PBE predicts that In2GeSiO7 (Cm) (+3% biaxial strain in the (001) plane) has an effective mass of electrons of 0.27 mₑ.